Compound, Space group, System, Theory, Remark, Result
"AlN(10-10), with one OH on each top Al and one H on each top N", -, "gain peak (mostly the antisymmetric N-C stretch of CH3 bonded to N) in the infrared difference spectrum (after less before, reacting groups only, field normal to the surface, 20 cm-1 line width) of the step O-H* + Hf(NMe2)4 → O-Hf(NMe2)3* + HNMe2, 0.9 nm² cell", r2SCAN+rVV10, not checked against measurements; noisy force constants; the product may have lower forms, "infrared intensity gained (per cell, as that of one line of the same height) 16 km/mol"
α-aluminium oxide, -, "interstitial Fe atom (Fe_i), most stable configuration of each charge state", DD-r2SCAN, the spin is unsure; not checked against measurements, "relaxation volume (charge +2, Fermi level at the valence band top) 10.4 Å³; relaxation volume (charge +2, Fermi level at the conduction band bottom) 26.5 Å³; slope of the formation energy with tensile biaxial strain in the (001) plane (charge +2, Fermi level at the valence band top) 29 meV/%; slope of the formation energy with tensile strain under uniaxial stress along [100] (charge +2, Fermi level at the valence band top) 10 meV/%"
CH3CH2I on PF3/Ru(0001) at a precoverage of 2.9 PF3/nm², -, 1.02 nm² surface supercell, rev-vdW-DF2, -, net Bader charge on the adsorbate 0.25 e; work function change on adsorption -0.86 eV; highest harmonic wavenumber of the adsorbate 3046 cm-1
bare wurtzite ZnO(10-10), -, "recoil ejection of Zn from the surface, kick 25° from the outward normal at a random open azimuth to the Zn atom, which has 3 Zn-O bonds to the surface and lies 0.34 Å below the highest atom, 1.34 nm² cell at 0 K", r2SCAN+rVV10 on r2SCAN geometries, not checked against measurements, frozen-atom removal energy (to take neutral Zn far away with every atom frozen) 6.67 eV
amorphous In-Ga oxide (In:Ga = 1:2), -, "Ga atom (bonded to 4 O; 3.95 Å from the defect) at an O vacancy (charge 0; the missing O was bonded to 2 In and 2 Ga; nearest metals Ga at 1.5 Å, In at 1.8 Å, In at 2.2 Å, Ga at 2.5 Å and Ga at 3.7 Å)", r2SCAN, "such values missed their lab check; a learned potential made the glass; the sign means little, as η is near 1", quadrupole coupling C_Q of ⁷¹Ga 24.1 MHz; field-gradient asymmetry η 0.99
4H-SiC, P63mc, "Be on C's site, 4H polytype, charge +3, spin 1/2, on the quasi-cubic site of C, about C1 symmetry, nucleus: Be with 3 C at 1.83 to 1.84 Å and 6 Si at 2.24 to 2.37 Å, part of the defect, 3.9 Å from the atom with the most spin", DD-PBE0 on HSE06 geometries, -, isotropic ⁹Be hyperfine coupling a -12.0 MHz; axial ⁹Be hyperfine coupling b (A∥ = a + 2b) -1.67 MHz; quadrupole coupling eQVzz/h of ⁹Be -0.25 MHz; net spin on the atom (in its Voronoi cell) 0.099 electrons
GaAs(110) (clean surface), -, "C atom (bonded to 3 H and N; one of 8 alike) of intact adsorbed Ti(NMe2)4, adsorbate coverage of 0.74 per nm²", HSE06 ΔSCF on r2SCAN+rVV10 geometries, "its lab check passed, but had no case like this", "core-level C 1s binding energy (from the vacuum level of the adsorbate-free surface, calibrated to one measured line) 291.20 eV"
tetragonal ditungsten nitride, I41/amd, substitutional vanadium on the W site, optB86b-vdW on r2SCAN geometries, not checked against measurements; the host's order may not be its lowest, solution energy (against bulk V and bulk W) -1.46 eV
a-Al2O3 on a-InGaZn4O7, -, O atom (bonded to 3 Al at 1.76 to 1.83 Å; 3.4 Å from the defect's centre; 4.1 Å into the amorphous Al2O3 from the interface) at an O vacancy with 2 N in place of 2 O beside it (charge 0; 0.7 Å into the amorphous Al2O3 from the interface) in a stack, PBEsol ΔSCF on HSE06 geometries, atoms' shifts narrowly missed their lab check; one small model of the interface; includes a wider rearrangement of the stack; atoms move off their sites, core-level O 1s binding-energy shift (relative to the mean line inside the amorphous Al2O3 without the defect) -0.37 eV; initial-state part of the O 1s shift (relative to the mean line inside the amorphous Al2O3 without the defect) -0.48 eV; final-state (screening) part of the O 1s shift (relative to the mean line inside the amorphous Al2O3 without the defect) 0.11 eV
K on W's site in amorphous W39Si23N38, -, mean over sites, r2SCAN, a learned potential made the glass, Bader charge of K 0.62 e; Bader volume of K 13.7 Å³; magnetic moment of K 0 μB; distance from K to its nearest atom 2.41 Å
OH-terminated α-cristobalite SiO2(101) with 4.9 single Si-OH groups per nm², -, "band of the Si-O stretch of O bonded to Mo and Si (mixed with the Mo-O stretch of O bonded to Mo and Si; one mode per cell) at the reacting site after the step O-MoCl4* + BEt3 → O-MoEtCl3* + BEt2Cl (earlier: MoCl5 binds at O-H and loses Cl as HCl), 1.6 nm² supercell", PBEsol, not checked against measurements; the product may have lower forms, "infrared intensity (per cell, field normal to the surface) 490 km/mol"
Al-site Zn at the [1-10] symmetric tilt Σ3 (111) grain boundary in CsCl-type RhAl, -, solute concentration at the boundary of 1 atom/0.61 nm², PBEsol, not checked against measurements, segregation energy from a substitutional site in bulk RhAl (negative if bound) (most stable site) -0.14 eV
substitutional N on the O site near the interface of SiO2 on the polar faces of Al0.25Ga0.75N, -, "5.5 Å inside the a-SiO2 layer, measured from interface 2 with the N-face (000-1) of Al0.25Ga0.75N, site bonded to 2 Si atoms", TASK, one site in one model; its depth differs with its charge; the same calculation in HSE06 missed its lab check, effective correlation energy U (charge 0) 0.74 eV
a free-standing (001) film of 6 cation layers cut from α-PbO2-type (Pbcn) GeO2, -, "indexed on a 4.3 × 5.3 × 4.8 Å cell, 2×1 cell, with 2 HF taken up on each face per 46 Å² cell", r2SCAN+rVV10, not checked against measurements, "spacing between cation layers 1 and 2 (counted from the surface, mean of both faces) 2.391 Å; spacing between cation layers 2 and 3 (counted from the surface, mean of both faces) 2.393 Å; spacing between cation layers 3 and 4 (counted from the surface, mean of both faces) 2.385 Å"
diffusion of the interstitial N along the coincidence interface of NiAl(110) with Si-terminated 3C-SiC(111), -, "lattices matched 10:14 by surface cells, in-plane rotation 10.9°, SiC lattice strained to fit by 1.4% and -0.6%", r2SCAN, this method missed its lab check; an idealized interface, "migration barrier (along [001]) 2.66 eV; migration barrier (along [1-10]) 2.64 eV; migration barrier in the easiest direction minus the bulk's 2.10 eV; migration barrier in the easiest direction minus the bulk's, plus the segregation energy -0.83 eV"
monoclinic hafnium dioxide, -, "Mg–Y complex (Mg_Hf–Y_Hf), most stable configuration of each charge state", DD-r2SCAN, not checked against measurements, "lowest principal value of the elastic dipole (positive if it expands the crystal) (charge -1, Fermi level at the valence band top) 0.8 eV; middle principal value of the elastic dipole (positive if it expands the crystal) (charge -1, Fermi level at the valence band top) 8.0 eV; highest principal value of the elastic dipole (positive if it expands the crystal) (charge -1, Fermi level at the valence band top) 18.9 eV"
interstitial H atom near the interface of a GeO2 layer on Ge(110), -, "7.7 Å into Ge from interface 1, 2 Ge bonds at q = +1, 1 Ge bonds at q = -1", HSE06, one site in one model; its depth differs with its charge; this method missed its lab check; includes rebonding, mass-weighted displacement ΔQ between the charge states (+1/-1) 9.1 amu^½ Å
"amorphous multicomponent oxide with In, Ga and Zn cations in a mole ratio of 4:1:1", -, "In atom (bonded to 5 O at 2.12 to 2.22 Å), defect-free, melt-quenched sample 7", HSE06 on r2SCAN geometries, "such values missed their lab check, which had only other elements; a learned potential made the glass", quadrupole coupling C_Q of ¹¹⁵In 127 MHz
ceria (CeO2), Fm-3m, interstitial Cr, HSE06, a lower state may be missing; less sure for a partly filled d or f shell; r2SCAN misplaces the host's 4f levels; a charge may not be stable; an unsure finite-size correction; the host's gap may be too narrow; this method missed its lab check, transition level above valence band (+6/+5) 0.23 eV; transition level below conduction band (+6/+5) 3.40 eV
Ga dangling bond with three N back-bonds and added OH near the SiO2 interface on the polar faces of GaN, -, "Ga-face GaN(0001)/SiO2, interface no. 1, 0.6 Å on the GaN side", HISS, one site in one model; shallow levels aren't counted; a lower structure may be missing; the passivant also bonds to other atoms; its depth differs with its charge, stable charge with the Fermi level at the VBM of GaN 2 e; stable charge with the Fermi level at the CBM of GaN 0.00 e
amorphous In-Ga-Zn oxide (In:Ga:Zn = 1:4:1), -, "In atom (bonded to 6 O; 3.67 Å from the defect) at interstitial H (charge -1; as a hydroxyl; nearest metals Ga at 2.5 Å, Ga at 2.6 Å, In at 2.8 Å, Ga at 2.8 Å and Ga at 3.6 Å)", r2SCAN, "such values missed their lab check, which had only other elements; a learned potential made the glass; metals trap two of the electrons, and in HSE06 such forms are almost never as stable as charge +1", quadrupole coupling C_Q of ¹¹⁵In -147 MHz; field-gradient asymmetry η 0.76
orthorhombic titanium disilicide, Fddd, "random distribution of Ag on the Ti sublattice, 6.2 defects per 100 lattice sites, i.e. 19% of the Ti sublattice", PBEsol, -, "root-mean-square displacement of the atoms from their lattice sites 0.11 Å; largest principal strain against the perfect crystal at equal volume (in any cell, uncertain by up to 2 points) 1.1 %"
reaction Ti(CH3)2Cp2* → Ti(CH2)(CH3)Cp2* + H* on N/Ti-terminated TiN(100), -, -, RPBE//rev-vdW-DF2, -, energy of the transition state relative to the gas-phase reactant 1.83 eV
gaseous WCl4(OiPr)2⁺, -, "doublet, cation of: tetrachlorodiisopropoxotungsten", ωB97X-D3(BJ), the ion is at best metastable, shortest W-Cl distance (center to ligand) 2.219 Å; longest W-Cl distance (center to ligand) 2.472 Å; W-O distance (center to ligand) 1.794 Å; smallest Cl-W-Cl angle 62 degrees; largest Cl-W-Cl angle 157 degrees; smallest Cl-W-O angle 84 degrees